Computed values

crystal, space group, case, theory, remark, result
"clean NiSi(010) (Pnma setting, b the shortest axis)", -, "C atom (bonded to 3 H and O) of intact adsorbed SiMe3(OMe), coverage 0.89 per nm²", PBEsol ΔSCF on r²SCAN+rVV10 geometries, "its lab check passed, but had no case like this; the thin slab distorts; the surface is metastable, as it has a lower form", "C 1s core-level binding energy (CLBE, Fermi-level reference, aligned to one measured peak) 286.72 eV"
rhombohedral GeTe, -, Cu interstitial (Cuᵢ), DD-RSH-CAM + a hydrogenic model with r²SCAN's band mass, "a lower state may be missing; spin-orbit coupling matters here, and is left out; less sure for a partly filled d or f shell; this method missed its lab check", transition level ε(0/+) measured from the VBM 0.55 eV; transition level ε(0/+) measured down from the CBM 0.00 eV
inward diffusion of O at the Rh(100) surface, -, "the most weakly bound atom of an adsorbed layer of 10.4 O atoms/nm² (6 per cell), with the others left on the surface, from its most stable site on the surface to that up to 2.15 Å deep", rev-vdW-DF2 + harmonic transition-state theory, "not checked against measurements; the layer reconstructs the surface, and other reconstructions may be lower", log₁₀(k/s⁻¹) at 200 °C 1.3; log₁₀(k/s⁻¹) at 300 °C 3.3; log₁₀(k/s⁻¹) at 400 °C 4.7
a single Ru adatom on one layer of pseudomorphic Co on Cu(111), -, -, transition-state theory on RPBE with PBEsol's prefactor, "not checked against measurements; the added element's arrangement is assumed; only a scale, as the barrier is under 3 kT", jump rate per path along the easiest diffusion direction at 25 °C 2e+11 s⁻¹; jump rate per path along the easiest diffusion direction at 100 °C 3.3e+11 s⁻¹; jump rate per path along the easiest diffusion direction at 250 °C 5.6e+11 s⁻¹; jump rate per path along the easiest diffusion direction at 400 °C 7.6e+11 s⁻¹
abstraction reaction TaF₅ + H → TaF₄ + HF in the gas phase, -, -, ωB97X-D3(BJ), -, r(H–F) for the bond formed in the second product 0.93 Å; Mayer bond order between the newly bonded H and F atoms in the second product 0.97
zinc-blende GaAs, -, "O-B pair (O_As–B_Ga), in its lowest form at each charge", r²SCAN, -, "ΔV_rel (q = +1, E_F = E_V) -6.7 Å3; V_rel (q = +1, E_F = CBM) 11.0 Å3; (dE_f/dε_∥)_min over orientations, (001) biaxial strain, tension positive, q = +1, E_F = E_VBM -3 meV/%; max. slope of formation energy vs. (001) biaxial tensile strain across orientational variants of the defect, q = +1, E_F = VBM 110 meV/%; lowest slope of formation energy vs. tensile strain among defect orientations, uniaxial stress along [110], charge +1, Fermi level at the valence band maximum -20 meV/%; maximum strain derivative of the defect formation energy over orientations, uniaxial tension along [110], charge state +1, Fermi level at the VBM 64 meV/%"
amorphous InGaZnO_x (In/Ga/Zn molar ratio 2/1/1), -, "Zn atom (bonded to 4 O; 3.52 Å from the defect) at an O vacancy holding two H (charge +2; as one H on metal and a hydroxyl; the missing O was bonded to 1 In, 1 Ga and 2 Zn; nearest metals In at 1.8 Å, Zn at 2.0 Å, Zn at 2.2 Å, Ga at 2.4 Å and Zn at 3.6 Å)", r²SCAN, such values missed their lab check; a learned potential made the glass, ⁶⁷Zn NMR quadrupolar coupling parameter C_Q 24.2 MHz; quadrupolar asymmetry parameter η_Q 0.79
dissociation step *SiCl(CH₃)₂ → *SiClCH₃ + *CH₃ on the (110) facet of Mo, -, -, harmonic transition-state theory on optB88-vdW//rev-vdW-DF2, "the same calculation in rev-vdW-DF2 missed its lab check on barriers; only an estimate, as no saddle converged; a reactant or product has no intact minimum", log10 of the backward rate constant in site⁻¹ s⁻¹ at 300 °C and unit coverages 8.4
InGaZnO₄ in the amorphous phase, -, "O atom (bonded to 1 In and 2 Ga; 3.21 Å from the defect) at interstitial H (charge -1; as a hydroxyl; nearest metals Zn at 2.2 Å, Zn at 2.4 Å, In at 2.8 Å, Ga at 2.9 Å and Zn at 3.1 Å)", LAK on r²SCAN geometries, "such values missed their lab check; a learned potential made the glass; metals trap two of the electrons, and in HSE06 such forms are almost never as stable as charge +1; includes a lasting rearrangement of the glass", C_Q (e²qQ/h) of ¹⁷O 5.80 MHz
an interstitial O2 molecule in amorphous In-Ga oxide (In:Ga = 1:2), -, mean over sites beside voids, r²SCAN, "a learned potential made the glass; not checked against measurements, and a related check on crystals missed", transition level ε(2−/0) measured down from the CBM 0.60 eV; transition level ε(−/0) measured down from the CBM 0.76 eV; transition level ε(2−/−) measured down from the CBM 0.44 eV
[MoO(OH)₃(H₂O)] in water, -, "distorted trigonal bipyramidal, doublet", B3LYP-D4/C-PCM with no outer waters, -, harmonic wavenumber of the highest-frequency mode 3795 cm^-1
monoclinic ZrO₂, P2₁/c, "interstitial Zr (Zrᵢ), charge -1, spin 1/2, about C1 symmetry, nucleus: Zr with 7 O at 2.04 to 2.29 Å, 3.37 Å from the atom with the most spin", DD-PBE0 on HSE06 geometries, "hardly checked against measurements for such a metal; the orbital term is left out, and may be large; the isotropic part lacks core polarization", ⁹¹Zr dipolar hyperfine term T (A∥ = a_iso + 2T) -0.40 MHz